Simulation summary

formula & space group & system & theory & remark & result \\
\hline
Ga$_{2}$NTi$_{3}$ & P4$_{1}$32 & carbon-on-nitrogen substitution, substituted fraction x = 1/4 & BEEF-vdW & - & average DOS within approximately ±0.4 eV of the Fermi level 0.784 states/eV per atom \\
Ca$_{2}$Ir$_{4}$MnP$_{3}$ & P$\bar{4}$m2 & - & HSE06 & not the ground state & average DOS within approximately ±0.4 eV of the Fermi level 0.331 states/eV per atom; spin polarization ratio near the Fermi energy 7.21 %; largest local spin magnetic moment μ$_{spin}$ 4.103 μB \\
Mo$_{2}$S$_{16}$TiW$_{4}$Zr & Amm2 & - & LDA & - & average DOS within approximately ±0.4 eV of the Fermi level 0.286 states/eV per atom \\
CaLaSe2 & I41/amd & neutral Se vacancy, 32-atom cell & HSE06 & - & average DOS within approximately ±0.4 eV of the Fermi level 0.343 states/eV per atom \\
CuGaZr & F$\bar{4}$3m & scandium-on-zirconium substitution, substituted fraction x = 1/8 & r2SCAN-L & - & average DOS within approximately ±0.4 eV of the Fermi level 0.525 states/eV per atom \\
Ag13In3 & Amm2 & - & HSE06 & doubtful & average DOS within approximately ±0.4 eV of the Fermi level 0.229 states/eV per atom \\
Cr$_{3}$Nb$_{2}$Si & R$\bar{3}$m & neutral chromium-on-silicon antisite, supercell of 24 atoms & r2SCAN-L & - & average DOS within approximately ±0.4 eV of the Fermi level 0.787 states/eV per atom \\
CoCuSn$_{4}$ & P4/mmm & manganese-on-copper substitution, substituted fraction x = 1/4 & r2SCAN+rVV10 & doubtful & average DOS within approximately ±0.4 eV of the Fermi level 0.409 states/eV per atom; spin polarization ratio near the Fermi energy -4.34 %; net spin magnetisation per cell 0.998 μB; largest local spin magnetic moment μ$_{spin}$ 3.363 μB \\